Simulation summary

1. gas-phase silylation Ir(EtCp)(chd) + SiH4 → Ir(SiH3)(chd) + EtCpH, EtCpH: 1-ethylcyclopentadiene, chd: 1,3-cyclohexadiene: PW6B95-D3(BJ)//ωB97X-D3(BJ) (remark: not checked against measurements; the saddle lies below the separated products; part of the path wasn't followed, so the barrier may be higher) ΔH‡(298 K) relative to separated reactants on the singlet surface 108.2 kJ/mol
2. gaseous Te(OMe)⁺, triplet, cation of: methoxotellurium: ωB97X-D3(BJ) Te–O interatomic distance 1.853 Å
3. bare C54-TiSi2(001), reaction RuCpEt(CO)2 → Ru(C5H5)Et(CO)* + CO* (RuCpEt(CO)2 = dicarbonyl(cyclopentadienyl)(ethyl)ruthenium), 1.57 nm² cell: rev-vdW-DF2//r²SCAN+rVV10 (remark: r2SCAN+rVV10 missed its lab check on barriers; a higher saddle may lie on the way; other bonds change too; the slab has a lower form) saddle-point energy relative to the isolated reactants -2.43 eV
4. Si-O bond-breaking step in wet etching of low-k SiCOH (modeled by the Si(CH₃)(OH)₂-OH cluster) by aqueous HF₂⁻, 3 additional explicit water molecules, 1 M etchant, associative mechanism: LC-ωPBE-D3(BJ)/SMD//B3LYP-D4 (remark: this method missed its lab check) ΔG of the reactant complex vs. separated reactants (25 °C) 14.4 kJ/mol, Gibbs free energy of the first transition state (Si-F bond formation and H transfer) relative to the separated reactants at 25 °C 70.9 kJ/mol, ΔG(INT1, adduct) at 25 °C relative to separated reactants 49.7 kJ/mol, ΔG(separated reactants → TS2) at 25 °C with 2 H transfers in TS2 57.4 kJ/mol, Gibbs free energy change from the separated reactants to the second intermediate, an adduct, at 25 °C 47.1 kJ/mol, relative free energy ΔG of the adduct INT3 at 25 °C with the separated reactants as reference 45.7 kJ/mol